Formula & Space group & Case & Theory & Remark & Result \\
\hline
zinc-blende gallium antimonide & F-43m & Er$_{\mathrm{Ga}}$, q = 0, Er displaced into an interstitial–vacancy-like geometry, n$_{def}$ = 1 × 10²⁰ cm⁻³ & PBEsol (partly with r²SCAN force constants) + T-matrix and Boltzmann transport & the same calculation in r2SCAN missed its lab check; from a small supercell, whose images affect the defect strongly; the host's gap nearly or wholly closes in this functional & mean inverse phonon lifetime at 0.5 THz from the defect mass difference alone 0.051 ns⁻¹; mean inverse phonon lifetime at 1 THz from the defect mass difference alone 2.6 ns⁻¹; mean inverse phonon lifetime at 1.5 THz from the defect mass difference alone 26 ns⁻¹; mean inverse phonon lifetime at 2 THz from the defect mass difference alone 14 ns⁻¹; mean inverse phonon lifetime at 3 THz from the defect mass difference alone 3.8 ns⁻¹ \\
lone osmium adatom on monolayer WSe$_2$ & - & - & PBEsol & the same calculation in r2SCAN+rVV10 missed its lab check on metal adatoms; the adatom is metastable, as it's lower once it enters or rearranges the surface & E$_b$ of the adatom relative to the free atom (negative = bound) -3.010 eV \\
ZnInGaO4 & R3m & B on Zn's site, ordered model, charge +1, no free-carrier scattering, 1e20 defects/cm³, 300 K, relaxation-time approximation & r²SCAN + T-matrix and Boltzmann transport & this method missed its lab check on dopants that give free carriers; the defect's scattering is probably a little low; the real, disordered material conducts heat much less well & phonon mean free path ℓ at which the normalised accumulated κ is 50% 240 nm \\
amorphous In-Ga-Zn oxide (In:Ga:Zn = 1:4:1) & - & O atom (bonded to 2 In and 1 Ga; 2.41 Å from the defect) at interstitial H (charge -1; as a hydroxyl; nearest metals Ga at 2.4 Å, Ga at 2.4 Å, Ga at 2.5 Å, In at 2.6 Å and Ga at 2.8 Å) & LAK on r²SCAN geometries & such values missed their lab check; a learned potential made the glass; metals trap two of the electrons, and in HSE06 such forms are almost never as stable as charge +1; includes a lasting rearrangement of the glass & ¹⁷O quadrupole coupling C_Q (eQV_zz/h) 4.83 MHz \\
cubic lanthana & Ia-3 & Pd$_{\mathrm{i}}$ & r²SCAN with HSE06 band edges & a further charge may be stable; a lower state may be missing & most positive thermodynamically stable charge state 4 e \\
amorphous ternary oxide containing indium and gallium in a mole ratio of 1 to 2 & - & O atom (neighbours Ga at 1.80 Å (which has 4 O), Ga at 1.86 Å (5 O), In at 2.33 Å (6 O); 2.6 Å from the defect) at an O vacancy (charge 0; the missing O was bonded to 3 Ga; nearest metals Ga at 1.6 Å, Ga at 2.0 Å, Ga at 2.1 Å, In at 3.3 Å and Ga at 3.4 Å) & HSE06 on r²SCAN geometries & such values missed their lab check; a learned potential made the glass; includes a lasting rearrangement of the glass & ¹⁷O quadrupole coupling C_Q (eQV_zz/h) -7.09 MHz; electric field gradient asymmetry parameter 0.60 \\
the reaction Si3H8* + I* → SiH3SiH2SiH2* + HI* on Si-terminated Mo5Si3(110) & - & - & harmonic transition-state theory on rev-vdW-DF2 & this method missed its lab check on barriers; a bond is so stretched that an adsorbate may be little more than its pieces; only an estimate, as no saddle converged; a reactant or product has no intact minimum & common logarithm of the rate constant of the back reaction in s⁻¹ per site, at 300 °C and unit coverages 11.2 \\
β-phase Si$_3$N$_4$ (0001) surface with areal densities of 6.0 NH$_2$/nm² and 6.0 NH/nm² & - & band of the N-H stretch of NH bonded to two Si (one mode per cell) at the reacting site after the step N-H* + Hf(OMe)4 → N-Hf(OMe)3* + MeOH, simulation cell of 1.5 nm² & r²SCAN+rVV10 & not checked against measurements; the product may have lower forms & per-cell infrared absorption intensity for light polarized normal to the surface 2.5 km/mol \\
GaN(10-10) with each surface Ga terminated by one F and each surface N by one H & - & etch step *Ga + *NH + HF(g) + HF(g) → *Ga-F + *NH-H + HF(g) (HF splitting its H-F bond over Ga and NH, with a second HF as the proton's relay), in-plane cell area of 0.99 nm² & r²SCAN+rVV10 & the saddle covers only a later part of the step; charges from the smooth valence density & transition-state Bader charge q of the reacting gallium atom 1.83 e; transition-state Bader charge q of the reacting nitrogen atom -1.57 e \\
2H-MoTe$_2$ (space group P63/mmc) with Sb replacing 1% of the Te atoms (2.6×10²⁰ cm⁻³) & - & bulk layered material, ordered neutral dopants, lattice constants fixed at pristine r2SCAN+rVV10 values, SOC neglected & TASK on r²SCAN+rVV10 geometries & not checked against measurements & Fermi level depth below the valence band maximum (undoped host, rigid-band approximation, same hole concentration) 0.090 eV; DOS at the Fermi level in the rigid-band approximation (undoped host, same hole density) 5.7e+21 per eV per cm³ \\
SiC & P63mc & interstitial He at the Si core of the Frank partial of vacancy type, 4H polytype, Burgers vector 1/4[0001], line along ⟨11-20⟩, fault plane (0001), lowest core structure found, one defect per 12.3 Å of line & dielectric-dependent r²SCAN hybrid on r²SCAN geometries & the same calculation in r2SCAN missed its lab check in Si; the clean core has a lower form, which was corrected for & defect–dislocation binding energy for q = 0, positive for attraction 1.41 eV \\
amorphous ternary oxide containing gallium and zinc in a mole ratio of 5 to 1 & - & O atom (neighbours Ga at 1.82 Å (which has 4 O), Ga at 1.91 Å (5 O), Ga at 2.01 Å (6 O)), quenched sample no. 7, free of defects & HSE06 ΔSCF on r²SCAN geometries & not checked against measurements; a learned potential made the glass & ΔE$_B$(O 1s) with respect to the pristine-film O average -0.55 eV \\